Calculated properties

[DFT-HSE06] ordered Cs0.5Rb0.5InS2 (C2/c, #15): calculated band gap E_g = 3.26 eV